Simulation summary

SiO$_{2}$/Si$_{3}$N$_{4}$, added Se atom (bonded to 2 Si at 2.09 to 2.24 Å with an angle of 96°; 4.2 Å into the amorphous Si3N4 from the interface) at an N dangling bond (backed by two Si) with Se in place of the N (charge 0; 4.2 Å into the amorphous Si3N4 from the interface) in a stack; HSE06 ΔSCF (remark: atoms' shifts narrowly missed their lab check; one small model of the interface); difference of the Se 3d binding energy from that of gaseous H2Se (the solid's counted from the valence band maximum of amorphous Si3N4, and the gas's from the vacuum level): -9.42 eV